DFT results

slab model of the monoclinic Hf0.5Zr0.5O2 (001) surface (P21/c, free-standing, 6 cation layers), Hf and Zr in alternate planes, 2×1 cell, bare, doped with 2 N for O and 1 O vacancy per 53 Å² cell, dopants in the second cation layer at the face with the lower vacuum level before doping by LDA on r²SCAN+rVV10 geometries (remark: the same calculation in r2SCAN+rVV10 missed its lab check; the doped film is only metastable with the dopants in the middle) → segregation energy from the film's middle (negative if favorable) -0.021 eV per N